Relaxed structures from a DFT study of Ta at the coincidence interface of Ir(111) with Al-terminated α-Al2O3(0001)

They can include metastable forms and reference structures, such as a clean host or a free molecule. Learned potentials proposed many of the starting structures, and made any amorphous part.

A periodic cell (Al32Ir71O48Ta), relaxed in r2SCAN with the first 28 atoms held:
152
Lattice="8.1561 4.7089 0 -8.1561 4.7089 0 0 0 22.6307" pbc="T T T"
O 1.307 0.859 19.34
O 2.683 3.057 19.34
O -2.771 3.213 19.34
O 0.092 3.15 19.34
O 5.385 3.213 19.34
O -1.395 5.411 19.34
O 6.761 5.411 19.34
O -3.987 5.504 19.34
O 4.17 5.504 19.34
O 1.307 5.568 19.34
O 2.683 7.766 19.34
O 0.092 7.859 19.34
Al -1.358 2.355 19.855
Al -5.436 4.71 19.855
Al 2.72 4.71 19.855
Al -1.358 7.064 19.855
Ir 1.306 0.819 21.893
Ir 2.718 3.076 21.893
Ir -2.772 3.174 21.893
Ir 0.058 3.17 21.893
Ir 5.384 3.174 21.893
Ir -1.36 5.43 21.893
Ir 6.796 5.43 21.893
Ir -4.02 5.525 21.893
Ir 1.306 5.528 21.893
Ir 4.136 5.525 21.893
Ir 2.718 7.785 21.893
Ir 0.058 7.879 21.893
Ir -1.357 2.353 1.434
Ir -5.438 4.708 1.434
Ir 2.72 4.709 1.438
Ir -1.358 7.065 1.434
Ir 0.001 0 1.481
Ir -4.081 2.357 1.476
Ir 1.357 2.354 1.473
Ir -2.718 4.71 1.478
Ir 0.001 4.704 1.476
Ir 5.44 4.708 1.473
Ir -4.073 7.066 1.476
Ir 1.361 7.067 1.473
Ir -2.729 1.578 3.639
Ir -5.424 6.284 3.639
Ir 0 6.266 3.64
Ir 0 1.569 3.665
Ir -6.796 3.926 3.664
Ir -4.081 3.929 3.662
Ir -1.358 3.919 3.662
Ir 1.363 3.92 3.661
Ir 4.083 3.929 3.662
Ir -2.712 6.281 3.662
Ir 2.715 6.28 3.662
Ir -1.356 8.633 3.664
Ir -1.356 0.785 5.894
Ir 1.36 0.786 5.895
Ir -5.437 3.141 5.903
Ir -2.715 3.142 5.908
Ir 0.001 3.139 5.903
Ir 2.721 3.141 5.907
Ir 5.442 3.142 5.904
Ir -4.076 5.495 5.907
Ir -1.358 5.494 5.907
Ir 1.363 5.496 5.907
Ir 4.079 5.495 5.907
Ir 0.002 7.851 5.894
Ir -1.347 2.343 8.091
Ir 1.352 2.345 8.087
Ir -4.074 2.357 8.121
Ir 4.08 2.356 8.123
Ir -5.45 4.708 8.09
Ir -2.716 4.711 8.091
Ir 0.004 4.712 8.121
Ir 2.722 4.71 8.093
Ir 5.456 4.709 8.086
Ir -1.35 7.079 8.09
Ir 1.356 7.08 8.088
Ta 0.003 0.002 8.18
Ir -2.659 1.535 10.31
Ir 2.659 1.537 10.307
Ir 0.004 1.645 10.319
Ir -6.73 3.887 10.319
Ir -1.423 3.899 10.298
Ir 1.423 3.897 10.298
Ir 6.732 3.888 10.317
Ir -4.066 3.992 10.299
Ir 4.075 3.992 10.3
Ir -2.664 6.239 10.3
Ir 2.663 6.239 10.297
Ir 0.003 6.347 10.31
Al -4.077 2.355 12.333
Al 4.078 2.355 12.333
Al 0.002 4.71 12.333
Al 0.001 0 12.352
O 2.629 1.56 12.848
O 1.415 3.85 12.843
O -1.449 3.913 12.841
O -4.042 4.009 12.842
O 4.117 4.009 12.842
O -2.662 6.207 12.841
O 5.493 6.206 12.846
O 2.628 6.27 12.842
O 0.037 6.363 12.846
O 0.039 1.653 12.857
O 6.707 3.916 12.859
O 1.413 8.56 12.857
Al 2.72 4.71 13.748
Al -1.359 2.356 13.754
Al -5.435 4.71 13.755
Al -1.359 7.063 13.754
Al 1.36 2.356 14.018
Al -2.718 4.71 14.011
Al 5.438 4.709 14.017
Al 1.361 7.064 14.017
O -1.366 0.895 15
O -2.621 3.092 14.995
O -0.09 3.082 14.998
O -5.441 3.248 14.998
O 2.714 3.249 14.995
O -6.697 5.446 15.001
O -4.167 5.435 14.995
O 1.458 5.445 14.995
O 3.988 5.435 14.995
O -1.365 5.602 14.995
O -2.622 7.799 14.998
O -0.09 7.787 15.001
Al 0.001 0.001 15.854
Al -4.076 2.355 15.852
Al 4.079 2.354 15.852
Al 0.001 4.71 15.852
Al -1.358 2.355 16.338
Al -5.436 4.709 16.338
Al 2.72 4.71 16.336
Al -1.359 7.064 16.338
O 0.008 1.462 17.191
O 2.811 1.631 17.189
O -4.07 3.816 17.19
O 4.085 3.816 17.189
O -1.267 3.985 17.189
O 1.263 3.974 17.189
O 6.889 3.985 17.19
O 0.007 6.17 17.189
O -2.815 6.328 17.19
O 2.811 6.339 17.189
O 5.341 6.328 17.189
O 1.263 8.682 17.19
Al 1.36 2.356 18.174
Al -2.718 4.71 18.174
Al 5.438 4.709 18.174
Al 1.361 7.064 18.174
Al 0.001 0.001 18.437
Al -4.077 2.355 18.437
Al 4.079 2.355 18.437
Al 0.001 4.709 18.436

A periodic cell (Al32Ir71O48Ta), relaxed in r2SCAN with the first 28 atoms held:
152
Lattice="8.1561 4.7089 0 -8.1561 4.7089 0 0 0 22.6307" pbc="T T T"
O 1.307 0.859 19.34
O 2.683 3.057 19.34
O -2.771 3.213 19.34
O 0.092 3.15 19.34
O 5.385 3.213 19.34
O -1.395 5.411 19.34
O 6.761 5.411 19.34
O -3.987 5.504 19.34
O 4.17 5.504 19.34
O 1.307 5.568 19.34
O 2.683 7.766 19.34
O 0.092 7.859 19.34
Al -1.358 2.355 19.855
Al -5.436 4.71 19.855
Al 2.72 4.71 19.855
Al -1.358 7.064 19.855
Ir 1.306 0.819 21.893
Ir 2.718 3.076 21.893
Ir -2.772 3.174 21.893
Ir 0.058 3.17 21.893
Ir 5.384 3.174 21.893
Ir -1.36 5.43 21.893
Ir 6.796 5.43 21.893
Ir -4.02 5.525 21.893
Ir 1.306 5.528 21.893
Ir 4.136 5.525 21.893
Ir 2.718 7.785 21.893
Ir 0.058 7.879 21.893
Ir -1.357 2.353 1.435
Ir -5.437 4.711 1.434
Ir 2.717 4.708 1.435
Ir -1.359 7.064 1.438
Ir 0 0.003 1.47
Ir -4.077 2.354 1.474
Ir 1.36 2.355 1.484
Ir -2.722 4.711 1.48
Ir 0.005 4.708 1.47
Ir 5.442 4.713 1.48
Ir -4.079 7.061 1.47
Ir 1.36 7.06 1.48
Ir -1.369 3.93 3.638
Ir 4.09 3.932 3.638
Ir 1.361 8.62 3.638
Ir -2.713 1.573 3.662
Ir 0.003 1.572 3.666
Ir 2.718 1.57 3.666
Ir -4.082 3.927 3.662
Ir 1.361 3.922 3.665
Ir -2.721 6.282 3.661
Ir 0 6.275 3.662
Ir 2.721 6.273 3.662
Ir -1.353 8.634 3.662
Ir -1.355 0.787 5.905
Ir 1.361 0.785 5.896
Ir -5.433 3.139 5.905
Ir -2.719 3.139 5.906
Ir 0.002 3.142 5.896
Ir 2.721 3.139 5.896
Ir -4.079 5.496 5.904
Ir -1.355 5.495 5.905
Ir 1.362 5.492 5.904
Ir 4.08 5.497 5.905
Ir -2.716 7.848 5.905
Ir 0 7.85 5.905
Ir 0.01 0.014 8.125
Ir -4.075 2.356 8.126
Ir -1.339 2.355 8.092
Ir 4.067 2.353 8.125
Ir -5.442 4.726 8.093
Ir -2.715 4.709 8.084
Ir 0.011 4.699 8.127
Ir 2.71 4.696 8.092
Ir 5.438 4.71 8.085
Ir -1.357 7.064 8.085
Ir 1.363 7.066 8.084
Ta 1.362 2.355 8.152
Ir -0.014 1.626 10.319
Ir -6.747 3.899 10.304
Ir -1.405 3.894 10.303
Ir 1.417 3.911 10.32
Ir 6.739 3.89 10.296
Ir -4.066 3.97 10.298
Ir 4.077 3.979 10.304
Ir -5.477 6.237 10.319
Ir -2.658 6.246 10.297
Ir 5.475 6.247 10.298
Ir 0.001 6.346 10.297
Ir 2.674 6.264 10.296
Al -4.077 2.354 12.341
Al 4.091 2.362 12.344
Al -0.01 4.715 12.344
Al 0.001 9.407 12.345
O 0.039 1.649 12.843
O 2.633 1.565 12.841
O 1.409 3.853 12.842
O -4.041 4.011 12.842
O 5.495 6.205 12.843
O 2.627 6.268 12.845
O 0.039 6.368 12.85
O -1.453 3.912 12.852
O 6.703 3.913 12.851
O 4.116 4.013 12.853
O -2.66 6.203 12.851
O 1.419 8.558 12.851
Al -1.357 2.353 13.752
Al -5.434 4.713 13.751
Al 2.717 4.71 13.752
Al -1.358 7.064 13.757
Al 1.361 2.355 14.012
Al -2.717 4.708 14.017
Al 5.437 4.71 14.018
Al 1.362 7.065 14.017
O -1.364 0.894 14.997
O -2.621 3.089 14.997
O -0.089 3.079 14.995
O -5.44 3.249 14.997
O 2.713 3.249 14.995
O -6.698 5.447 14.995
O -4.168 5.436 14.996
O 1.457 5.445 14.997
O 3.987 5.436 14.998
O -1.364 5.603 15
O -2.621 7.8 15
O -0.089 7.79 14.999
Al 0.002 0.001 15.853
Al -4.077 2.355 15.854
Al 4.078 2.356 15.853
Al 0.001 4.708 15.854
Al -1.358 2.355 16.338
Al -5.436 4.71 16.337
Al 2.72 4.71 16.338
Al -1.358 7.064 16.34
O 0.008 1.462 17.189
O 2.811 1.631 17.189
O -4.07 3.816 17.19
O 4.085 3.816 17.19
O -1.267 3.984 17.19
O 1.263 3.974 17.189
O 6.889 3.985 17.19
O 0.008 6.17 17.19
O -2.815 6.328 17.19
O 2.811 6.34 17.19
O 5.341 6.328 17.19
O 1.263 8.683 17.189
Al 1.361 2.355 18.174
Al -2.718 4.71 18.175
Al 5.439 4.71 18.175
Al 1.361 7.064 18.175
Al 0.001 0.001 18.437
Al -4.077 2.355 18.437
Al 4.079 2.355 18.437
Al 0.002 4.71 18.437

A periodic cell (Al32Ir71O48Ta), relaxed in r2SCAN with the first 28 atoms held:
152
Lattice="8.1561 4.7089 0 -8.1561 4.7089 0 0 0 22.6307" pbc="T T T"
O 1.307 0.859 19.34
O 2.683 3.057 19.34
O -2.771 3.213 19.34
O 0.092 3.15 19.34
O 5.385 3.213 19.34
O -1.395 5.411 19.34
O 6.761 5.411 19.34
O -3.987 5.504 19.34
O 4.17 5.504 19.34
O 1.307 5.568 19.34
O 2.683 7.766 19.34
O 0.092 7.859 19.34
Al -1.358 2.355 19.855
Al -5.436 4.71 19.855
Al 2.72 4.71 19.855
Al -1.358 7.064 19.855
Ir 1.306 0.819 21.893
Ir 2.718 3.076 21.893
Ir -2.772 3.174 21.893
Ir 0.058 3.17 21.893
Ir 5.384 3.174 21.893
Ir -1.36 5.43 21.893
Ir 6.796 5.43 21.893
Ir -4.02 5.525 21.893
Ir 1.306 5.528 21.893
Ir 4.136 5.525 21.893
Ir 2.718 7.785 21.893
Ir 0.058 7.879 21.893
Ir -1.359 2.354 1.446
Ir -5.438 4.71 1.442
Ir 2.721 4.71 1.442
Ir -1.359 7.062 1.442
Ir 0.003 0.003 1.47
Ir -4.075 2.352 1.47
Ir 1.358 2.353 1.474
Ir 4.079 2.355 1.474
Ir -2.715 4.709 1.474
Ir -0.002 4.709 1.47
Ir 5.437 4.713 1.473
Ir 1.36 7.064 1.477
Ir -4.09 3.932 3.638
Ir 1.373 3.932 3.637
Ir -1.357 8.618 3.637
Ir -2.715 1.572 3.665
Ir -0.002 1.572 3.665
Ir 2.717 1.573 3.662
Ir -6.8 3.927 3.662
Ir -1.358 3.921 3.665
Ir 4.084 3.927 3.663
Ir -2.718 6.274 3.662
Ir 0.002 6.275 3.662
Ir 2.724 6.281 3.662
Ir -1.356 0.785 5.895
Ir 1.359 0.788 5.904
Ir -5.436 3.138 5.905
Ir -2.717 3.141 5.896
Ir 0.002 3.142 5.896
Ir 2.722 3.139 5.905
Ir 5.438 3.139 5.906
Ir -4.076 5.497 5.905
Ir -1.357 5.491 5.904
Ir 1.361 5.496 5.905
Ir 4.082 5.497 5.905
Ir 0.003 7.851 5.905
Ir -0.003 0.015 8.129
Ir -4.061 2.356 8.126
Ir 1.344 2.353 8.089
Ir 4.081 2.356 8.123
Ir -5.433 4.71 8.087
Ir -2.705 4.696 8.089
Ir -0.006 4.7 8.127
Ir 2.72 4.709 8.088
Ir 5.448 4.726 8.089
Ir -1.357 7.066 8.087
Ir 1.361 7.065 8.082
Ta -1.357 2.356 8.152
Ir 0.022 1.624 10.32
Ir -1.416 3.915 10.318
Ir 1.405 3.893 10.304
Ir 6.747 3.902 10.303
Ir -4.071 3.979 10.304
Ir 4.074 3.971 10.298
Ir 2.659 6.248 10.296
Ir 5.475 6.235 10.319
Ir -5.474 6.251 10.295
Ir -2.676 6.262 10.297
Ir 0.005 6.346 10.297
Ir 1.417 8.597 10.298
Al -4.087 2.362 12.345
Al 4.079 2.355 12.341
Al 0.012 4.716 12.345
Al 0 9.406 12.344
O 0.036 1.649 12.84
O 2.627 1.559 12.846
O -1.443 3.915 12.84
O 4.116 4.011 12.845
O -2.661 6.205 12.845
O 5.49 6.21 12.841
O 1.419 8.558 12.85
O 1.418 3.848 12.852
O 6.703 3.913 12.852
O -4.04 4.013 12.852
O 2.626 6.267 12.85
O 0.037 6.368 12.851
Al -1.358 2.355 13.748
Al -5.436 4.712 13.756
Al 2.721 4.708 13.755
Al -1.36 7.063 13.756
Al 1.36 2.354 14.015
Al -2.716 4.71 14.015
Al 5.438 4.711 14.015
Al 1.36 7.064 14.02
O -1.364 0.895 14.995
O -2.62 3.091 14.994
O -0.09 3.08 14.994
O -5.442 3.249 14.999
O 2.715 3.248 14.998
O -6.699 5.446 14.997
O -4.168 5.436 14.998
O 1.458 5.445 14.999
O 3.989 5.435 14.997
O -1.364 5.602 14.997
O -2.621 7.8 14.998
O -0.09 7.79 14.999
Al 0 0.001 15.854
Al -4.076 2.356 15.854
Al 4.079 2.355 15.854
Al 0.001 4.708 15.853
Al -1.358 2.355 16.335
Al -5.436 4.71 16.339
Al 2.72 4.709 16.339
Al -1.358 7.064 16.339
O 0.007 1.462 17.189
O 2.811 1.63 17.19
O -4.07 3.816 17.19
O 4.086 3.816 17.19
O -1.267 3.984 17.189
O 1.263 3.973 17.19
O 6.889 3.986 17.19
O 0.008 6.17 17.19
O -2.815 6.328 17.19
O 2.811 6.339 17.19
O 5.341 6.328 17.189
O 1.263 8.683 17.19
Al 1.36 2.355 18.175
Al -2.717 4.71 18.175
Al 5.438 4.71 18.175
Al 1.361 7.064 18.175
Al 0.002 0.001 18.437
Al -4.077 2.355 18.437
Al 4.079 2.355 18.438
Al 0.001 4.71 18.437

A periodic cell (Al32Ir71O48Ta), relaxed in r2SCAN with the first 28 atoms held:
152
Lattice="8.1561 4.7089 0 -8.1561 4.7089 0 0 0 22.6307" pbc="T T T"
O 1.307 0.859 19.34
O 2.683 3.057 19.34
O -2.771 3.213 19.34
O 0.092 3.15 19.34
O 5.385 3.213 19.34
O -1.395 5.411 19.34
O 6.761 5.411 19.34
O -3.987 5.504 19.34
O 4.17 5.504 19.34
O 1.307 5.568 19.34
O 2.683 7.766 19.34
O 0.092 7.859 19.34
Al -1.358 2.355 19.855
Al -5.436 4.71 19.855
Al 2.72 4.71 19.855
Al -1.358 7.064 19.855
Ir 1.306 0.819 21.893
Ir 2.718 3.076 21.893
Ir -2.772 3.174 21.893
Ir 0.058 3.17 21.893
Ir 5.384 3.174 21.893
Ir -1.36 5.43 21.893
Ir 6.796 5.43 21.893
Ir -4.02 5.525 21.893
Ir 1.306 5.528 21.893
Ir 4.136 5.525 21.893
Ir 2.718 7.785 21.893
Ir 0.058 7.879 21.893
Ir -1.365 2.347 1.431
Ir -5.445 4.705 1.431
Ir 2.712 4.705 1.439
Ir -1.367 7.056 1.431
Ir 1.355 2.345 1.472
Ir -2.724 4.7 1.477
Ir -0.008 4.701 1.467
Ir 5.43 4.703 1.47
Ir -4.089 7.054 1.468
Ir 1.352 7.057 1.47
Ir 4.07 7.056 1.467
Ir -0.009 9.408 1.475
Ir -4.092 3.915 3.65
Ir 1.35 3.912 3.648
Ir 4.065 3.91 3.648
Ir -2.733 6.269 3.648
Ir -0.01 6.267 3.646
Ir 5.427 6.27 3.646
Ir -0.009 1.559 3.651
Ir -1.367 3.913 3.65
Ir -5.446 6.267 3.66
Ir 2.709 6.269 3.651
Ir -1.37 8.62 3.651
Ir 1.35 8.625 3.651
Ir -2.743 3.127 5.887
Ir -0.027 3.137 5.857
Ir 2.708 3.121 5.894
Ir -6.809 5.479 5.893
Ir -4.094 5.484 5.898
Ir -1.375 5.486 5.888
Ir 1.341 5.473 5.887
Ir 4.069 5.476 5.887
Ir 6.791 5.488 5.886
Ir -2.719 7.843 5.853
Ir -0.003 7.837 5.889
Ir 2.707 7.817 5.859
Ir -1.374 2.35 8.052
Ir 1.368 2.32 8.105
Ir -5.454 4.719 8.122
Ir -2.734 4.691 8.066
Ir -0.023 4.688 8.099
Ir 2.704 4.694 8.059
Ir 5.428 4.683 8.05
Ir 1.355 7.046 8.059
Ir 4.055 7.046 8.106
Ir -1.38 7.057 8.056
Ir -0.017 9.398 8.107
Ir -4.115 7.032 8.154
Ir -0.048 1.573 10.258
Ir -4.07 3.934 10.278
Ir -1.407 3.878 10.271
Ir 1.373 3.909 10.253
Ir 4.041 3.926 10.268
Ir -2.718 6.228 10.275
Ir 2.662 6.24 10.27
Ir 5.434 6.227 10.286
Ir -0.033 6.282 10.29
Ir -1.422 8.59 10.269
Ir 1.351 8.571 10.286
Ta -5.539 6.219 10.423
Al 0.017 4.705 12.347
Al 8.133 4.714 12.339
Al 4.093 7.035 12.345
Al -3.907 7.156 12.387
O -5.437 6.25 12.562
O -4.017 3.993 12.828
O 1.417 8.576 12.831
O 0.067 1.645 12.898
O 1.427 3.841 12.883
O -1.425 3.91 12.874
O 6.71 3.911 12.902
O 4.137 4.046 12.94
O -2.605 6.189 12.903
O 5.509 6.203 12.886
O 2.639 6.274 12.882
O 0.063 6.355 12.881
Al -5.412 4.724 13.701
Al -1.349 2.356 13.769
Al 2.722 4.721 13.784
Al -1.316 7.064 13.794
Al -2.691 4.705 14.024
Al 1.38 7.074 14.022
Al 1.33 2.393 14.059
Al 5.455 4.723 14.069
O -1.352 0.906 15.03
O -2.615 3.099 15.014
O -0.091 3.091 15.029
O 2.719 3.23 14.995
O -5.428 3.271 14.991
O 1.471 5.45 15.025
O 3.991 5.441 15.043
O -6.668 5.468 14.954
O -4.17 5.462 14.95
O -1.35 5.608 15.033
O -2.601 7.804 15.035
O -0.063 7.798 15.017
Al -4.073 2.368 15.862
Al -8.134 4.72 15.855
Al 0.01 4.721 15.875
Al -4.067 7.068 15.862
Al -5.424 4.715 16.319
Al -1.355 2.361 16.355
Al 2.728 4.724 16.358
Al -1.354 7.069 16.359
O 0.021 1.465 17.19
O -2.811 1.625 17.203
O 2.816 1.63 17.182
O -4.065 3.826 17.185
O 4.086 3.817 17.198
O -6.884 3.987 17.181
O -1.262 3.988 17.205
O 1.271 3.977 17.199
O 6.896 3.99 17.201
O 0.013 6.176 17.205
O -2.816 6.326 17.196
O 2.812 6.353 17.201
Al 1.365 2.356 18.177
Al -2.716 4.711 18.179
Al 5.441 4.711 18.18
Al 1.363 7.07 18.178
Al 0.003 0.003 18.438
Al -4.076 2.357 18.441
Al 4.08 2.354 18.441
Al 0.003 4.711 18.446

A slab (Al32Ir71O48Ta), relaxed in r2SCAN with the first 28 atoms held:
152
Lattice="8.1561 4.7089 0 -8.1561 4.7089 0 0 0 33.25" pbc="T T F"
O 1.308 0.858 13.185
O 0.092 3.149 13.185
O 2.684 3.057 13.185
O -2.77 3.213 13.185
O 5.386 3.213 13.185
O -1.394 5.411 13.185
O 6.762 5.411 13.185
O -3.986 5.504 13.185
O 4.17 5.504 13.185
O 1.308 5.567 13.185
O 2.684 7.766 13.185
O 0.092 7.858 13.185
Al -1.357 2.355 13.699
Al -5.436 4.709 13.699
Al 2.721 4.709 13.699
Al -1.357 7.064 13.699
Ir 1.307 0.819 15.738
Ir 2.719 3.075 15.738
Ir -2.771 3.173 15.738
Ir 0.058 3.17 15.738
Ir 5.385 3.173 15.738
Ir -1.359 5.43 15.738
Ir 6.797 5.43 15.738
Ir -4.02 5.525 15.738
Ir 1.307 5.528 15.738
Ir 4.136 5.525 15.738
Ir 2.719 7.784 15.738
Ir 0.058 7.879 15.738
Al 0.002 0 6.496
Al -4.076 2.355 6.496
Al 4.08 2.355 6.496
Al 0.002 4.709 6.496
O 2.613 1.553 6.672
O 0.042 1.671 6.672
O 1.43 3.84 6.672
O -1.465 3.908 6.672
O 6.691 3.908 6.672
O -4.037 4.026 6.672
O 4.12 4.026 6.672
O -2.648 6.194 6.672
O 5.508 6.194 6.672
O 2.614 6.262 6.672
O 0.042 6.38 6.672
O 1.43 8.549 6.672
Al -1.357 2.355 7.565
Al -5.435 4.709 7.565
Al 2.721 4.709 7.565
Al -1.357 7.064 7.565
Al 1.361 2.355 7.828
Al -2.717 4.709 7.829
Al 5.439 4.709 7.828
Al 1.361 7.064 7.828
O -1.354 0.888 8.834
O -2.629 3.085 8.834
O -0.089 3.091 8.834
O -5.432 3.243 8.834
O 2.724 3.243 8.834
O -6.707 5.44 8.834
O -4.167 5.445 8.834
O 1.449 5.44 8.834
O 3.989 5.445 8.834
O -1.354 5.597 8.834
O -2.629 7.794 8.834
O -0.089 7.8 8.834
Al 0.002 0 9.714
Al -4.076 2.355 9.714
Al 4.08 2.355 9.714
Al 0.002 4.709 9.714
Al -1.357 2.355 10.163
Al -5.435 4.709 10.163
Al 2.721 4.709 10.163
Al -1.357 7.064 10.163
O 0.007 1.462 11.033
O 2.811 1.628 11.033
O -4.071 3.817 11.033
O 4.085 3.817 11.033
O -1.267 3.982 11.033
O 1.266 3.974 11.033
O 6.889 3.982 11.033
O 0.007 6.172 11.033
O -2.812 6.329 11.033
O 2.811 6.337 11.033
O 5.344 6.329 11.033
O 1.266 8.683 11.033
Al 1.361 2.355 12.015
Al -2.717 4.709 12.015
Al 5.439 4.709 12.015
Al 1.362 7.064 12.015
Al -4.076 2.355 12.284
Al 4.08 2.355 12.284
Al -8.154 4.709 12.283
Al 0.002 4.709 12.284
Ir -1.357 2.353 17.911
Ir -5.438 4.708 17.911
Ir 2.72 4.709 17.915
Ir -1.358 7.066 17.911
Ir 0.002 0 17.955
Ir -4.08 2.357 17.95
Ir 1.358 2.354 17.952
Ir -2.717 4.71 17.956
Ir 0.001 4.705 17.95
Ir 5.441 4.708 17.952
Ir -4.072 7.065 17.95
Ir 1.361 7.067 17.952
Ir -2.728 1.579 20.117
Ir 0.001 1.569 20.142
Ir -6.796 3.927 20.141
Ir -4.078 3.928 20.14
Ir -1.356 3.922 20.14
Ir 1.363 3.923 20.139
Ir 4.082 3.928 20.14
Ir -5.422 6.285 20.118
Ir -2.714 6.281 20.139
Ir 0.001 6.266 20.117
Ir 2.719 6.28 20.139
Ir -1.354 8.634 20.142
Ir -1.354 0.786 22.373
Ir 1.361 0.786 22.374
Ir -5.438 3.145 22.378
Ir -2.715 3.142 22.38
Ir 0.004 3.136 22.378
Ir 2.723 3.142 22.38
Ir 5.446 3.144 22.379
Ir -4.073 5.496 22.38
Ir -1.356 5.495 22.38
Ir 1.364 5.496 22.38
Ir 4.081 5.496 22.38
Ir 0.005 7.852 22.373
Ir -1.349 2.344 24.588
Ir 1.357 2.344 24.593
Ir -4.076 2.359 24.58
Ir 4.084 2.358 24.583
Ir -5.447 4.713 24.587
Ir -2.715 4.711 24.581
Ir 0.005 4.708 24.58
Ir 2.723 4.712 24.573
Ir 5.456 4.714 24.592
Ir -1.346 7.077 24.586
Ir 1.354 7.078 24.594
Ta 0.004 0.003 24.662
Ir -4.059 3.926 26.747
Ir -1.362 3.941 26.746
Ir 1.371 3.941 26.746
Ir 4.068 3.925 26.746
Ir -2.722 6.27 26.747
Ir 2.733 6.267 26.745
Ir -2.708 1.569 26.76
Ir 0.004 1.566 26.796
Ir 2.716 1.567 26.762
Ir -6.797 3.931 26.796
Ir 6.807 3.929 26.796
Ir 0.002 6.288 26.761

A slab (Al32Ir71O48Ta), relaxed in r2SCAN with the first 28 atoms held:
152
Lattice="8.1561 4.7089 0 -8.1561 4.7089 0 0 0 33.25" pbc="T T F"
O 1.308 0.858 13.185
O 0.092 3.149 13.185
O 2.684 3.057 13.185
O -2.77 3.213 13.185
O 5.386 3.213 13.185
O -1.394 5.411 13.185
O 6.762 5.411 13.185
O -3.986 5.504 13.185
O 4.17 5.504 13.185
O 1.308 5.567 13.185
O 2.684 7.766 13.185
O 0.092 7.858 13.185
Al -1.357 2.355 13.699
Al -5.436 4.709 13.699
Al 2.721 4.709 13.699
Al -1.357 7.064 13.699
Ir 1.307 0.819 15.738
Ir 2.719 3.075 15.738
Ir -2.771 3.173 15.738
Ir 0.058 3.17 15.738
Ir 5.385 3.173 15.738
Ir -1.359 5.43 15.738
Ir 6.797 5.43 15.738
Ir -4.02 5.525 15.738
Ir 1.307 5.528 15.738
Ir 4.136 5.525 15.738
Ir 2.719 7.784 15.738
Ir 0.058 7.879 15.738
Al 0.002 0 6.497
Al -4.076 2.355 6.497
Al 4.08 2.355 6.497
Al 0.002 4.709 6.497
O 2.613 1.553 6.673
O 0.041 1.671 6.673
O 1.429 3.84 6.673
O -1.465 3.908 6.673
O 6.691 3.908 6.673
O -4.037 4.026 6.673
O 4.119 4.026 6.673
O -2.649 6.194 6.673
O 5.507 6.194 6.673
O 2.613 6.262 6.673
O 0.041 6.38 6.673
O 1.429 8.549 6.673
Al -1.357 2.355 7.565
Al -5.435 4.709 7.565
Al 2.721 4.709 7.565
Al -1.357 7.064 7.565
Al 1.361 2.355 7.829
Al -2.717 4.709 7.829
Al 5.439 4.709 7.829
Al 1.361 7.064 7.829
O -1.354 0.888 8.834
O -2.629 3.085 8.834
O -0.089 3.091 8.834
O -5.432 3.243 8.834
O 2.724 3.243 8.834
O -6.707 5.439 8.834
O -4.167 5.445 8.834
O 1.449 5.44 8.834
O 3.989 5.445 8.834
O -1.354 5.597 8.834
O -2.629 7.794 8.834
O -0.089 7.8 8.834
Al 0.002 0 9.714
Al -4.076 2.355 9.714
Al 4.08 2.355 9.714
Al 0.002 4.709 9.714
Al -1.357 2.355 10.163
Al -5.435 4.709 10.163
Al 2.721 4.709 10.163
Al -1.357 7.064 10.163
O 0.006 1.463 11.034
O 2.812 1.628 11.034
O -4.072 3.817 11.034
O 4.085 3.817 11.034
O -1.267 3.982 11.034
O 1.266 3.974 11.034
O 6.89 3.982 11.034
O 0.007 6.171 11.034
O -2.812 6.329 11.034
O 2.812 6.337 11.034
O 5.344 6.329 11.034
O 1.266 8.683 11.034
Al 1.362 2.355 12.015
Al -2.717 4.71 12.015
Al 5.439 4.709 12.015
Al 1.361 7.064 12.015
Al 0.002 0 12.284
Al -4.076 2.355 12.284
Al 4.08 2.355 12.284
Al 0.002 4.709 12.284
Ir -4.078 2.356 17.945
Ir -1.358 2.355 17.914
Ir 4.076 2.353 17.947
Ir -5.437 4.713 17.915
Ir 0.001 4.708 17.945
Ir 2.72 4.711 17.919
Ir -1.359 7.064 17.913
Ir 1.363 2.353 17.956
Ir -2.716 4.709 17.96
Ir 5.438 4.709 17.953
Ir 1.361 7.065 17.954
Ir 0 9.417 17.952
Ir -2.717 1.571 20.13
Ir 0.003 1.571 20.137
Ir -6.794 3.927 20.136
Ir -4.077 3.927 20.137
Ir -1.356 3.924 20.136
Ir 1.363 3.924 20.136
Ir 4.078 3.924 20.136
Ir -5.434 6.279 20.149
Ir -2.718 6.28 20.136
Ir 0.001 6.279 20.13
Ir 2.721 6.279 20.136
Ir -1.357 8.633 20.136
Ir -0.011 3.149 22.347
Ir 5.453 3.149 22.347
Ir 2.722 7.833 22.347
Ir -1.35 0.794 22.375
Ir 1.363 0.787 22.385
Ir -2.726 3.142 22.375
Ir 2.722 3.139 22.385
Ir -4.076 5.496 22.385
Ir -1.362 5.503 22.375
Ir 1.359 5.486 22.375
Ir 4.085 5.487 22.375
Ir 0.013 7.851 22.375
Ir 0.003 0.001 24.595
Ir 1.378 2.348 24.631
Ir 4.067 2.348 24.628
Ir -1.355 2.365 24.568
Ir -5.433 4.728 24.625
Ir -2.715 4.71 24.598
Ir -0.005 4.706 24.571
Ir 2.722 4.71 24.592
Ir 5.448 4.705 24.573
Ir -1.357 7.074 24.568
Ir 1.371 7.061 24.573
Ir 4.073 7.061 24.571
Ir -0.012 1.55 26.76
Ir -2.713 1.573 26.763
Ta 2.723 1.573 26.832
Ir -4.046 3.922 26.759
Ir -1.345 3.92 26.757
Ir 4.071 3.949 26.76
Ir 1.375 3.954 26.76
Ir -2.699 6.261 26.76
Ir 0.005 6.281 26.763
Ir 2.723 6.292 26.756
Ir -1.365 8.629 26.758
Ir 1.337 8.634 26.759
